DFT results

When a Si atom (in C4H13N2Si; bonded to H and 2 N, and to O of the surface) of the adsorbed product of the step O-H* + SiH(NMe2)3 → O-SiH(NMe2)2* + HNMe2 on α-cristobalite SiO2(101) surface with 4.9 single silanol groups per nm² (0.61 nm⁻² coverage) is calculated with r2SCAN ΔSCF on r2SCAN+rVV10 geometries (remark: not checked against measurements; the product may have lower forms), the core-level Si 2p3/2 binding-energy shift (relative to Si bonded to H and 3 N in gaseous SiH(NMe2)3) is 1.14 eV, the initial-state part of the Si 2p3/2 shift (relative to Si bonded to H and 3 N in gaseous SiH(NMe2)3) is 1.54 eV and the final-state (screening) part of the Si 2p3/2 shift (relative to Si bonded to H and 3 N in gaseous SiH(NMe2)3) is -0.40 eV.